Task: estimate the RPBE ΔSCF on r2SCAN+rVV10 geometries result for an I atom (bonded to Hf, and to Co and Si of the surface; one of 2 alike) of intact adsorbed HfI4 on bare CoSi2(111), ending in a Si-Co-Si trilayer (coverage 0.91 per nm²) (remark: not checked against measurements; at best metastable, as a reacted form is lower).
Answer: I 3d5/2 binding energy shift relative to I bonded to Hf in gas-phase HfI4 (work function of the adsorbate-free surface added) -1.33 eV

Task: estimate the r2SCAN ΔSCF on r2SCAN+rVV10 geometries result for a C atom (bonded to 3 H and C; one of 8 alike) of intact adsorbed Hf(NEt2)4 on a-SiO2 with F coverage of 4.1 nm⁻² (at a coverage of 0.69/nm²) (remark: its lab check passed, but had no case like this; one small patch, and a learned potential made the glass; the surface is metastable, as it has a lower form).
Answer: C 1s core-level binding energy (CLBE, from the surface's pre-adsorption vacuum level, aligned to one measured peak) 290.40 eV

Task: estimate the rev-vdW-DF2 result for an ordered monolayer of the sulfonic acid C10H5F17O3S (R-SO3H → RSO3* + H*, R = 1H,1H,2H,2H-perfluorodecyl, H* on a surface anion) on uncoated AlN(10-10) substrate (grafting density 2.16 molecules/nm², 1 per simulation cell) (remark: not checked against measurements).
Answer: reaction energy per molecule relative to the uncoated surface and gas-phase molecules (negative = favorable) -5.55 eV and ΔE_rxn per unit area (vs uncoated surface + gas, negative if exothermic) -12.0 eV/nm²

Q: What does rev-vdW-DF2 give for the reaction Ru(dmbd)(CO)3* → Ru(dmbd)(CO)2* + CO* on Al-terminated RuAl(100) precovered with 22.3 Ru per nm² (1.61 nm² cell, dmbd: 2,3-dimethylbutadiene) (remark: the search may have missed a lower arrangement of the layer)?
A: The Ru–C distance in the transition state, breaking bond is 2.44 Å, the TS imaginary mode frequency with a frozen slab (absolute value) is 139 cm⁻¹, the q_ads(TS), net Bader charge is -0.94 e and the ZPVE correction to the forward barrier height is -0.03 eV.

Task: estimate the r2SCAN+rVV10 result for AlN in the NaCl (B1) structure containing 25% calcium and 25% germanium on the metal sites (relaxed lattice parameters and positions (zero stress), one Al24Ca12Ge12N48 SQS, no configurational averaging) (remark: this method missed its lab check).
Answer: energy difference from the wurtzite phase, E − E_wurtzite 361.7 meV per formula unit

Q: What does DD-PBE0 on HSE06 geometries give for the Si–Al complex (Si(C)–Al(Si)) in 4H-SiC (4H polytype, charge 0, spin 1/2, on the quasi-cubic site of C and the quasi-cubic site of Si, about C3v symmetry, nucleus: Si with 3 Si at 2.16 to 2.17 Å and 1 Al at 2.36 Å, part of the defect and with the most spin)?
A: The spin-up minus spin-down electron count in the atom's Voronoi cell is 0.394 electrons.

Task: estimate the hybrid DFT (HSE06) result for Ag replacing Hf in m-HfO2 (charge +2, spin 1/2, about C1 symmetry, nucleus: O with 3 Hf at 2.06 to 2.11 Å, 2.61 Å from the atom with the most spin).
Answer: a_iso(¹⁷O) -13.3 MHz, axial component of the ¹⁷O hyperfine tensor, (A∥ − A_iso)/2 -16.0 MHz, ¹⁷O quadrupole coupling constant -0.81 MHz, asymmetry parameter η 0.80, spin-up minus spin-down electron count in the atom's Voronoi cell 0.093 electrons and local s-channel spin population (PAW-sphere projection) 0.002 electrons

Q: What does HSE06 on r2SCAN geometries give for a Zn atom (bonded to 4 O; 3.53 Å from the defect) at an O vacancy (charge 0; the missing O was bonded to 1 Ga and 2 Zn; nearest metals Zn at 1.3 Å, Ga at 1.6 Å, Zn at 1.7 Å, Zn at 3.4 Å and Ga at 3.5 Å) in non-crystalline Ga-Zn oxide of metal composition Ga:Zn = 1:2 (remark: such values missed their lab check; a learned potential made the glass)?
A: The ⁶⁷Zn quadrupolar coupling constant C_Q is 17.6 MHz.

Task: estimate the r2SCAN on HSE06 geometries result for Cr replacing Ti in antiferrodistortive SrTiO3 (charge 0, spin 1, about C1 symmetry, nucleus: Ti with 6 O at 1.87 to 2.06 Å, 3.86 Å from the atom with the most spin, mean of 2 alike) (remark: hardly checked against measurements for such a metal; some of the distortion may be the host's own; in a test radical the isotropic part was over 25% off the all-electron value).
Answer: ⁴⁷Ti Fermi contact term a_iso 0.73 MHz and dipolar hyperfine constant T for ⁴⁷Ti (A∥ = a_iso + 2T) 0.05 MHz

Q: What does DFT (r2SCAN) give for an H atom (neighbours Ga at 1.60 Å (which has 3 O), Zn at 1.96 Å (4 O); nearest O at 2.74 and 2.81 Å) at an O vacancy holding one H (charge -1; as H on metal; the missing O was bonded to 2 Ga and 2 Zn; nearest metals Ga at 1.8 Å, Zn at 2.2 Å, Ga at 2.4 Å, Zn at 3.3 Å and Ga at 3.6 Å) in amorphous In-Ga-Zn oxide (In:Ga:Zn = 1:3:2) (remark: such values missed their lab check, which had only other elements; a learned potential made the glass; metals trap two of the electrons, and in HSE06 such forms are almost never as stable as charge +1)?
A: The C_Q(²H) is 0.082 MHz and the electric field gradient asymmetry parameter is 0.07.

Q: What does DD-PBE0 on HSE06 geometries give for Mg on B's site next to interstitial H in BN (F-43m) (charge -1, spin 1/2, about C3v symmetry, nucleus: N with 4 B at 1.54 to 1.61 Å, 1.83 Å from the atom with the most spin, mean of 3 alike) (remark: this charge is never the stable one)?
A: The ¹⁴N isotropic hyperfine coupling constant is 23.8 MHz, the dipolar hyperfine coupling T of ¹⁴N (A∥ = A_iso + 2T) is 3.05 MHz, the ¹⁴N quadrupole coupling constant e²qQ/h is 0.24 MHz and the spin-up minus spin-down electron count in the atom's Voronoi cell is 0.053 electrons.

Task: estimate the B3LYP-D4/C-PCM with no outer waters result for Fe(C3H4N2)3(H2O)3³⁺ (aq) (octahedral, sextet, ligand bound by 3 ring N, protonated at ring N ×3; ligand, in any protonation state: imidazole).
Answer: bond length r(O-H) at the H bearing the most positive charge 0.972 Å, zero-point energy correction 774.5 kJ mol⁻¹ and coordination number of iron 6

Q: What does HISS give for oxygen vacancy in amorphous indium–tin oxide (In:Sn atomic ratio 9:1) (site average, EF at the conduction-band edge, referenced to ½O2) (remark: a learned potential made the glass; not checked against measurements)?
A: The defect formation energy E^f[X^q] for q = +2 is 2.73 eV.

Task: estimate the optB88-vdW//rev-vdW-DF2 result for the surface reaction NH3_ads + Br_ads → NH2_ads + HBr_ads on Si-terminated Mo5Si3(110) (remark: not checked against measurements).
Answer: ΔEr (each adsorbed species calculated separately) 1.14 eV

Q: What does r2SCAN on r2SCAN+rVV10 geometries give for a free-standing ZrO2 slab (parent phase: non-polar orthorhombic Pbcn, orientation: (111), cation layers: 5) (Miller indices refer to a 5.0 × 5.6 × 5.2 Å cell, 2 O per 48 Å² cell on each surface replaced by 2 F each) (remark: not checked against measurements; the Pbcn crystal isn't quite a minimum; the bare film is only metastable)?
A: The surface reaction energy for HF on the bare film, per O swapped for 2 F with H2O eliminated (negative if downhill) is -2.485 eV.

Q: What does PBEsol on HSE06 geometries give for La on Zr's site next to Y on Hf's site in HfZrO4 (Pc) (polar orthorhombic phase, Hf and Zr in alternate (001) planes, charge -1, spin 1/2, about C1 symmetry, nucleus: Y with 7 O at 2.19 to 2.31 Å, part of the defect, 4.5 Å from the atom with the most spin) (remark: this charge is never the stable one; the isotropic part lacks core polarization)?
A: The isotropic part of the ⁸⁹Y hyperfine tensor is -0.11 MHz and the A_dip(⁸⁹Y) (A∥ = A_iso + 2A_dip) is -0.08 MHz.

Q: What does G0W0@ωB97X-D3(BJ)//ωB97X-D3(BJ) give for gaseous IrCp(CO)(NMe3) (name: carbonyl(cyclopentadienyl)(trimethylamine)iridium) (remark: not checked against measurements)?
A: The binding energy of occupied level 19 counted down from the HOMO, degenerate levels counted once is 17.4 eV, the binding energy of occupied level 20 counted down from the HOMO, degenerate levels counted once is 17.7 eV, the binding energy of occupied level 21 counted down from the HOMO, degenerate levels counted once is 17.8 eV, the binding energy of occupied level 22 counted down from the HOMO, degenerate levels counted once is 20.6 eV, the binding energy of occupied level 23 counted down from the HOMO, degenerate levels counted once is 22.4 eV and the binding energy of occupied level 24 counted down from the HOMO, degenerate levels counted once is 23.5 eV.

Q: What does DFT (r2SCAN) give for CoAl (Pm-3m, no. 221) ([100] compression with full transverse and shear relaxation) (remark: run without spin, though a magnetic state lies lower at the highest stress; past the first instability in r2SCAN)?
A: The lateral strain normal to both the load axis and [010] at 8% axial compression is 2.2 %, the lateral strain normal to both the load axis and [010] at 10% axial compression is 2.9 %, the lateral strain normal to both the load axis and [010] at 12% axial compression is 3.5 %, the lateral strain normal to both the load axis and [010] at 14% axial compression is 4.2 %, the lateral strain normal to both the load axis and [010] at 16% axial compression is 5.0 % and the lateral strain normal to both the load axis and [010] at 18% axial compression is 5.8 %.

Q: What does DFT (r2SCAN) give for a Ga atom (bonded to 5 O; 3.66 Å from the defect) at an O vacancy holding two H (charge 0; as two H on metals; the missing O was bonded to 3 Ga; nearest metals Ga at 1.9 Å, Ga at 2.2 Å, Ga at 2.6 Å, Ga at 2.7 Å and Ga at 2.9 Å) in amorphous Ga2O3 (remark: not checked against measurements; a learned potential made the glass; with the core hole its sign may differ)?
A: The Ga 1s XPS binding energy shift (initial-state approximation) referenced to the mean of all Ga sites in the defect-free film is 0.02 eV and the initial-state chemical shift of the Ga 1s XPS binding energy from the same atom's defect-free value is -0.02 eV.

Q: What does r2SCAN on HSE06 geometries give for the Be–Be complex (Be(C)–Be(C)) in diamond (C) (charge +1, spin 1/2, about Cs symmetry, nucleus: C with 3 C at 1.50 to 1.57 Å and 1 Be at 1.60 Å, 4.06 Å from the atom with the most spin) (remark: in a test radical the isotropic part was over 25% off the all-electron value)?
A: The isotropic ¹³C hyperfine coupling constant is 26.7 MHz and the axial component b of the carbon-13 hyperfine tensor (A∥ = a + 2b) is 10.3 MHz.

Task: estimate the HSE06 ΔSCF on r2SCAN geometries result for a Ga atom (with a share of the trapped electrons; neighbours O at 1.90, 1.95 and 1.95 Å; nearest metal Ga at 2.50 Å; 1.09 Å from the defect) at an O vacancy with one H 3.0 Å away (charge -1; as H on metal; the missing O was bonded to 2 Ga and 2 Zn; the metals nearest to the vacant site are Ga at 1.1 Å, Ga at 1.7 Å, Zn at 2.5 Å, Ga at 3.2 Å and Zn at 3.4 Å) in non-crystalline Ga-Zn oxide of metal composition Ga:Zn = 2:1 (remark: not checked against measurements; a learned potential made the glass; metals trap two of the electrons; includes a lasting rearrangement of the glass; without the cell's charged background, about 0.2 eV higher per unit of positive charge).
Answer: Ga 2p binding energy relative to the average for gallium in the defect-free film -0.39 eV

Task: estimate the optB86b-vdW on r2SCAN geometries result for Os diffusion by exchange with a vacancy in Pd2Si (P-62m, no. 189) (substituting for Pd, as a complex with a vacant Pd site) (remark: the same calculation in r2SCAN missed its lab check).
Answer: Q at fixed vacancy concentration 1.31 eV

Task: estimate the DFT-PBEsol result for the band of the rock of NH2 bonded to Si (mixed with the motion of the slab's own bonds; Si-N stretch of NH2 bonded to Si; the higher in wavenumber of 2 such; 5 modes per cell) at the reacting site before the step N-MoF5* + N2H4 → N-MoF4(NHNH2)* + HF (earlier: MoF6 binds at N-H and loses F as HF; one surface proton had also moved) on β-Si3N4(0001) with NH2 and NH coverages of 6.0 and 6.0 nm⁻² (simulation cell of 1.5 nm²) (remark: not checked against measurements; rough, from few k-points).
Answer: IIR per cell (in-plane, x + y) 720 km/mol

Task: estimate the DFT (r2SCAN) result for dissolved Li in ZrB2 (P6/mmm) (rich limits set by the pure elements or spontaneous vacancies, ignoring other compounds) (remark: not checked against measurements; may not be converged with the cell's size; this route is in doubt).
Answer: activation energy for interstitial diffusion at equilibrium under Zr-rich conditions, referenced to the most stable site 3.85 eV and activation energy for interstitial diffusion at equilibrium under B-rich conditions, referenced to the most stable site 7.05 eV

Q: What does hybrid DFT (HSE06) give for the vacancy–In complex (V(O)–In(Zn)) in wurtzite ZnO (P63mc, no. 186) (most stable geometry for each charge state) (remark: not checked against measurements)?
A: The formation energy change ΔE_form at the VBM for defect charge +1 and a -1.5% hydrostatic change in cell volume is 38 meV, the formation energy change ΔE_form at the VBM for defect charge +1 and a +1.5% hydrostatic change in cell volume is -52 meV, the formation energy at -2% (001) biaxial strain relative to the unstrained crystal, charge state +1, Fermi level at the valence band maximum is 56 meV, the formation energy at +2% (001) biaxial strain relative to the unstrained crystal, charge state +1, Fermi level at the valence band maximum is -98 meV, the E_form(ε = -1%) − E_form(ε = 0), uniaxial σ ∥ [100], q = +1, EF = EV, lowest-energy orientation is 25 meV and the E_form(ε = +1%) − E_form(ε = 0), uniaxial σ ∥ [100], q = +1, EF = EV, lowest-energy orientation is -2 meV.

Q: What does r2SCAN with half a core hole give for the O atom (of those within 4 Å) whose 1s level changes most at an O vacancy (charge 0) in melt-quenched amorphous InGaZnO4 (quench rate 270 K/ps) (remark: such values missed their lab check; a learned potential made the glass; some sites may ionize in a larger cell; some sites aren't minima in HSE06; some sites include a lasting rearrangement of the glass)?
A: The site-averaged O K-edge onset shift ΔE_onset for O bonded to 2 In and 2 Zn (3 sites, relative to the same atom in the defect-free cell) is -0.42 eV, the O K-edge XANES onset-energy shift relative to the defect-free host at the same atom, averaged over the 4 sites coordinated by 3 In is -0.40 eV, the shift of the O K-edge absorption onset relative to the same atom without the defect, mean over the 3 sites bonded to 1 In, 1 Ga and 1 Zn is -0.49 eV, the mean O K-edge XAS centroid shift over 32 sites, relative to the same atom in the defect-free structure is -0.13 eV, the O K-edge XAS center-of-mass shift relative to the same atom with no defect (bottom of the range over 32 sites) is -0.58 eV and the O K-edge XANES centroid shift vs. the same atom without the defect (max of 32 sites) is 0.32 eV.

Q: What does DFT (r2SCAN) give for interstitial oxygen near the interface between amorphous Al2O3 and the underlying amorphous InGa3Zn2O8 (1.9 Å into the amorphous InGa3Zn2O8 from interface 1, bonded to 2 Ga + 1 Zn at charge +1, bonded to 1 Ga + 1 In + 1 Zn at charge -2, Fermi level at the VBM of amorphous InGa3Zn2O8, against O2 molecules) (remark: one site in one model; the defect moves or rebonds away from this site; not checked against measurements)?
A: The E^f (q = +1) is 0.15 eV and the E^f (q = 0) is 0.81 eV.

Task: estimate the LAK with a full core hole on r2SCAN geometries result for an O atom (neighbours Zn at 1.98 Å (which has 4 O), Zn at 2.10 Å (4 O), In at 2.20 Å (6 O), In at 2.31 Å (5 O)) in non-crystalline In-Zn oxide of metal composition In:Zn = 1:1 (quenched sample no. 5, free of defects, convolved with a 1 eV broadening function, energies calibrated on the observed peak of ZnO) (remark: not checked against measurements; a learned potential made the glass).
Answer: X-ray absorption cross-section σ at O K-edge peak 1 of 3 1.13 Mb, O K-edge absorption cross section at the 2nd of 3 peaks 0.68 Mb and O K-edge NEXAFS cross section at the 3rd of 3 maxima 0.41 Mb

Q: What does r2SCAN on HSE06 geometries give for C replacing O in rutile SnO2 (charge +3, spin 1/2, about C1 symmetry, nucleus: C with 2 O at 1.37 to 1.38 Å and 1 Sn at 2.18 Å, part of the defect and with the most spin) (remark: this charge is never the stable one; a lower, rearranged state exists; in a test radical the isotropic part was over 25% off the all-electron value)?
A: The isotropic ¹³C hyperfine coupling constant is 146 MHz and the axial component b of the carbon-13 hyperfine tensor (A∥ = a + 2b) is 53.9 MHz.

Q: What does DFT (r2SCAN) give for the 14 non-hydroxyl O atoms (those within 4 Å of the defect) at interstitial H (charge +1; as a hydroxyl; nearest metals Ga at 2.4 Å, In at 2.6 Å, In at 2.6 Å, In at 2.7 Å and In at 2.9 Å) in non-crystalline In-Ga oxide of metal composition In:Ga = 1:1 (remark: not checked against measurements; a learned potential made the glass; without the cell's charged background, about 0.2 eV higher per unit of positive charge)?
A: The mean initial-state ΔEB(O 1s) relative to the same atoms with no defect is 0.20 eV.

Q: What does DD-r2SCAN give for the C–Ge complex (C(i)–Ge(Si)) in diamond cubic Si (Fd-3m, no. 227) (spin magnetic moments of 0 and 1 μB in charge states 0 and -1, respectively) (remark: such values missed their lab check)?
A: The PL band width W(0 K) for hole capture by the -1 state is 0.15 eV.

Q: What does r2SCAN molecular dynamics give for one impact of a neutral 25 eV Kr atom on WSe2 in the monolayer limit (θ = 0°, impact point 0.1 Å from the topmost W, trajectory 1.84 Å and 1.87 Å from two uppermost Se atoms, T = 0 K, depth measured downward from the host's top atom, negative above it) (remark: one trajectory, not a mean)?
A: The potential energy change at 78.8 fs is 15.59 eV, the potential energy change at 114.7 fs is 17.02 eV, the potential energy change at 141.5 fs is 16.76 eV, the potential energy change at 164.7 fs is 12.32 eV, the potential energy change at 186.3 fs is 7.46 eV and the potential energy change at 228.3 fs is 10.81 eV.